Calculated properties

CH3 adsorbed on Rh(111) with a precoverage of 4.0 CHC nm⁻², 1.01 nm² of surface per periodic cell
functional: rev-vdW-DF2
remark: the surface itself rearranges; the layer rearranges into a lower form than its reference
shortest bond from adsorbate C to surface Rh: 2.09 Å
C-H bond length within the adsorbate: 1.10 Å